DFT results

Within TASK on r²SCAN geometries, 1.4×10²¹ cm⁻³ Si-doped GaAlAs2 (P-4m2 host, As-site dopant fraction 6.25%) (ordered alloy, periodic array of neutral dopants, at the undoped r2SCAN lattice, no spin-orbit coupling) (remark: the same calculation in HSE06 missed its lab check) is found to have a computed change in the band gap on doping (between the host-like band edges) of -0.103 eV.

An O atom (bonded to 2 In and 2 Ga; 3.89 Å from the defect) at interstitial H (charge -1; as a hydroxyl; nearest metals Ga at 2.3 Å, Ga at 2.6 Å, In at 2.6 Å, Ga at 2.6 Å and In at 2.7 Å) in indium gallium oxide (amorphous, 1 In per 1 Ga) was studied in LAK on r²SCAN geometries (remark: such values missed their lab check; a learned potential made the glass; metals trap two of the electrons, and in HSE06 such forms are almost never as stable as charge +1; includes a lasting rearrangement of the glass), where its quadrupole coupling C_Q of ¹⁷O equals -1.95 MHz.

Au diffusion by exchange with a vacancy in Ti3SiC2 (space group P6_3/mmc, no. 194) (on Si's site, paired with a vacancy of Si) was studied in DFT-r2SCAN, where its Bader charge of Au (in the lowest state) equals -1.40 e, its magnetic moment of Au (in the lowest state) equals 0 μB, its relaxation volume (in the lowest state) equals 6.6 Å³, its shortest Au-Ti distance (in the lowest state) equals 2.75 Å and its shortest Au-Si distance (in the lowest state) equals 2.87 Å.

a freestanding Hf0.5Zr0.5O2 membrane with (211) faces and 5 cation layers, derived from the antipolar orthorhombic Pbca polymorph (indexed on a 10.0 × 5.2 × 5.1 Å cell, Hf and Zr in alternate planes, with 4 × (O replaced by NH) on each face per 90 Å² cell) was studied in r²SCAN+rVV10 (remark: not checked against measurements; sensitive to the arrangement of H), where its mean bond length of O bound to 2 cations (at the face with the lower vacuum level) equals 1.99 Å, its mean Bader charge of O bound to 2 cations (at the face with the lower vacuum level) equals -1.27 e, its mean bond length of O bound to 3 cations (at the face with the lower vacuum level) equals 2.15 Å, its mean Bader charge of O bound to 3 cations (at the face with the lower vacuum level) equals -1.35 e, its mean bond length of O bound to 4 cations (at the face with the lower vacuum level) equals 2.18 Å and its mean Bader charge of O bound to 4 cations (at the face with the lower vacuum level) equals -1.34 e.

Within r²SCAN ΔSCF on r²SCAN+rVV10 geometries, a surface O atom (bonded to H and Ge, and to Zn of the adsorbate; 0.1 Å below the adsorbate-free surface's top heavy atom) beside the adsorbed product of the step O-H* + ZnEt2 → O-ZnEt* + C2H6 on (2×1)-reconstructed Ge(100) surface with one Ge–OH and one Ge–H per dimer, all Ge–OH on the same side of the row (coverage 0.78 per nm²) (remark: its lab check passed, but had no case like this; the product may have lower forms) is found to have a core-level O 1s binding energy (from the vacuum level of the adsorbate-free surface, calibrated to one measured line) of 536.59 eV.

substitutional germanium on an ruthenium site in a-Ru37Ta37N26 (mean over sites) was studied in DFT-r2SCAN (remark: not checked against measurements; a learned potential made the glass; some hops end in hardly any well; only 1 site gave a value; sites were chosen for an easy hop of the host's atom), where its barrier to hop into a neighbouring Ru vacancy equals 1.32 eV.

Within RPBE//rev-vdW-DF2, the reaction Ni(iPr-dad)2* → Ni(iPr-dad)* + iPr-dad* on Al/Ni-terminated NiAl(110) precovered with 1.8 CH3CH(CH2)CH3 per nm² (1.64 nm² cell, iPr-dad: 1,4-diisopropyl-1,4-diazabutadiene) (remark: DFT didn't follow the whole path; the clean surface's value is doubtful) is found to have an energy of the transition state less that on the clean surface, both relative to the gas of 1.80 eV.

Within r²SCAN with semicore states, a Zn atom (bonded to 3 O at 1.87 to 1.93 Å) in indium zinc oxide (amorphous, 1 In per 1 Zn) (defect-free, quenched sample 5) (remark: such values missed their lab check; a learned potential made the glass) is found to have a quadrupole coupling C_Q of ⁶⁷Zn of 52.9 MHz.